Q: What does r²SCAN+rVV10 give for a surface Ni atom (bonded to 5 Si, and to Cl and Nb of the adsorbate; 0.3 Å above the adsorbate-free surface's top heavy atom) beside reacted NbCl5 (split into Cl3Nb (on Ni and Si), Cl (on Si) and Cl (on Ni and Si)) on clean NiSi(010) (Pnma setting, b the shortest axis) (coverage 0.89 per nm²) (remark: the thin slab distorts; the surface is metastable, as it has a lower form; other products may be lower)?
A: The shortest bond length Ni-Si is 2.27 Å, the longest bond length Ni-Si is 2.62 Å, the bond length Ni-Cl (to the adsorbate) is 2.33 Å and the bond length Ni-Nb (to the adsorbate) is 2.71 Å.